La8GeP5 (I-4)
functional: r2SCAN+rVV10
band centre from the Fermi level (filled shells, Ge 4p): -1.58 eV
electrons per atom (filled shells, P 3p): 3.7
band centre from the Fermi level (filled shells, P 3p): -2.77 eV

RbGeBrF2 (P21/m)
functional: r2SCAN+rVV10
field gradient Vzz (F): 10.6 ×10²¹ V/m²
field gradient's asymmetry (F): 0.02

C22H42 (P-1)
functional: r2SCAN+rVV10
bulk over shear modulus: 1.71
longitudinal sound speed: 4.24 km/s
transverse sound speed: 2.43 km/s
mean sound speed: 2.70 km/s
Debye temperature: 412 K
minimum lattice thermal conductivity: 1.3 W/(m K)

Sn4Pd3Ir (Pm), iridium-193 Mössbauer spectra
functional: DFT (r2SCAN)
isomer shift against Ir metal (Ir): -0.77 mm/s